Computed values

* Mg2TiSiO6 (space group Cm): PBE formation energy -2.73 eV/atom